When ordered In₀.₃Ga₀.₃Al₀.₄P₀.₆Sb₀.₄ (Cm, No. 8) is calculated with PET-OMat-S (machine-learned potential), the bulk modulus is 56 GPa.
When the (110) surface of Ag4Zn5Al (P4/mmm) (7.9 Å film) is calculated with r2SCAN+SOC (remark: doubtful: it includes the strain energy of another functional's geometry), the surface energy is 1.07 J/m2.
When Cu substituting for Ru (next to 4 Al, 6 Ru and 4 Ta) in TaRu5Al4 (P4/mmm) (1 in 20) is calculated with SevenNet-l3i5 (machine-learned potential), the substitution energy is 0.73 eV.
We ran r²SCAN on the (100) surface plane of V-Ni compound V₈Ni (I4/mmm, No. 139) (17.4 Å thin film) (remark: doubtful: the cells may be in different spin or electronic states, so their differences needn't come from the stated change) and found that its surface energy is 3.19 J/m2.
We ran LDA on a Pb_Si center in titanium disilicide (TiSi₂) (P3₂12, No. 153) (1/18 substitution) (remark: doubtful: it includes the strain energy of another functional's geometry) and found that its substitution energy is 2.47 eV.
We ran r²SCAN on the (010) surface plane of lanthanum aluminum germanide (La₃Al₄Ge₂) (C2/m, No. 12) (4.3 Å thin film) and found that its calculated band gap is 0.00 eV.
When ordered Cd₀.₄Zn₀.₆S(100) (C2, No. 5) (17.6 Å thin film) is calculated with HISS, the electron affinity is 4.08 eV.
When the (001) surface plane of cerium fluorosulfide (CeSF) (P4/nmm, No. 129) (13.8 Å thin film) is calculated with PBEsol+SOC, the density of states within about 0.2 eV of the Fermi level is 2.239 states/eV per atom, the largest spin moment on one atom is 0.887 μB and the largest orbital moment on one atom, in size is 0.917 μB.
When a sheet of Sn2PtSe6 (P-31m) (2 layers) is calculated with r2SCAN+rVV10+SOC, the ionization energy is 6.19 eV.
We ran LDA on Ge₃SSeTe(010) (Cm, No. 8) (7.9 Å thin film) (remark: doubtful: it includes the strain energy of another functional's geometry) and found that its surface energy is 0.40 J/m2.
We ran rMS-RPBEl on GeBiTe3 (P-31m) and found that its calculated band gap is 0.43 eV.
When a v_Ga[0] center (site 3 of 3) in Ga₃Al₃AsSb₅ (Pm, No. 6) (24-atom supercell) is calculated with MS-B86bl, the calculated widest gap near the Fermi level is 0.294 eV and the calculated gap between filled and empty levels is 0.000 eV.
We ran HSE06 on a neutral Pd interstitial in Y3RhPd2InSn2 (Cm) (27-atom cell) and found that its density of states within about 0.4 eV of the Fermi level is 0.366 states/eV per atom.
We ran optB88-vdW on a v_Pt[0] center (next to 4 Nb and 8 Pt) in Nb-Pt-Pd compound NbPt₅Pd₂ (I4/mmm, No. 139) (32-atom cell, chemical potentials of the pure elements) (remark: doubtful: it includes the strain energy of another functional's geometry) and found that its formation energy is 0.90 eV.
When an atomically thin sheet of C₂N₂H₅Cl (Cmc2₁, No. 36) (3-layer) is calculated with r2SCAN+D3(BJ), the cleavage energy is 0.39 J/m2.
We ran v2-sregTM on the (100) surface of SrNiSiN (P4/nmm) (7.5 Å film) and found that its work function is 3.00 eV.
We ran SCAN+rVV10 on a Sb_N center (site 1 of 3) in Ta₂Nb₄CN₅ (P-6m2, No. 187) (1/20 substitution) (remark: doubtful: it includes the strain energy of another functional's geometry) and found that its substitution energy is 9.81 eV.
When barium copper oxide (Ba₃Cu₂O₆) (I4/mmm, No. 139) is calculated with optPBE-vdW (remark: doubtful: it includes the strain energy of another functional's geometry), the formation energy is -1.90 eV/atom.
When the (001) surface of IrCo2 (C2/m) (11.6 Å film) is calculated with PBEsol+DMFT, the calculated band gap is 0.00 eV.
We ran r²SCAN on the (100) surface plane of silver thioarsenate (Ag₃AsS₄) (I-42m, No. 121) (5.6 Å thin film) and found that its electron affinity is 4.18 eV.
When Sr2Ag2Ga (C2/c) is calculated with SOGGA, the density of states within about 0.2 eV of the Fermi level is 0.617 states/eV per atom.
When Ta substituting for Zr in HfZrIr4Zn2 (P4/mmm) (1 in 4) is calculated with r2SCAN+SOC (remark: doubtful: it includes the strain energy of another functional's geometry), the substitution energy is 0.65 eV.
We ran PET-OMat-S (machine-learned potential) on Bi substituting for Sc (next to 3 Se) in Sc7Co2Se2 (Imm2) (1 in 21) and found that its substitution energy is 0.70 eV.
We ran HSE06 on a neutral Ni-on-Cu antisite in Co3Ni3Cu (P63/m) (28-atom cell, from the pure elements) (remark: doubtful: it includes the strain energy of another functional's geometry) and found that its formation energy is -0.71 eV.
When AgLiCdSiS₄ (I-4, No. 82) is calculated with PBEsol, the onset of strong absorption (10 per μm) is 3.023 eV, the reflectance at 589 nm is 22.16 %, the refractive index at 589 nm is 2.777, the extinction coefficient at 589 nm is 0.061, the refractive index at 193 nm is 2.370 and the extinction coefficient at 193 nm is 1.646.
We ran MACE-MPA-0 (machine-learned potential) on the (100) surface plane of Fe-Rh-Co compound FeRh₂Co (I-4m2, No. 119) (5.5 Å thin film) and found that its surface energy is 2.29 J/m2.
When the (100) surface plane of Ru-Cu compound RuCu₅ (C2/m, No. 12) (3.8 Å thin film) is calculated with PET-OMAD-S (machine-learned potential), the surface energy is 1.90 J/m2.
When TaPt2 (Pnma) is calculated with HSE06, the calculated band gap is 0.00 eV.
When an atomically thin sheet of ordered Hf₀.₅Zr₀.₅S₁.₅Se₀.₅ (C2/m, No. 12) (2-layer) is calculated with HSEsol, the calculated smallest direct gap is 1.546 eV and the hole mass (harmonic mean over directions) is 0.241 m_e.
When the Ti-Ta-Mn compound TiTaMn (I4mm, No. 107) is calculated with PBEsol, the bulk modulus is 195 GPa.
We ran r²SCAN on the (11-20) surface of Ir2PdNi (R-3m) (8.1 Å film) and found that its work function is 4.82 eV.
We ran PBEsol on a Nb_Ta center in hafnium zirconium tantalum silicide (HfZrTaSi₆) (P2, No. 3) (1/4 substitution) and found that its substitution energy is -0.20 eV.